Sr2Ag2ZrS5 in C2/m; DFT (r2SCAN); compression modulus: 67 GPa
RbLi6TaO6 in R-3m; r²SCAN+rVV10; formation enthalpy: -2.41 eV per atom
LiThCu4 in F-43m; DFT (r2SCAN); volume per atom: 15.6 Å3/atom
CaTa3S6 in P6_3/mcm; DFT (r2SCAN); formation enthalpy: -1.54 eV per atom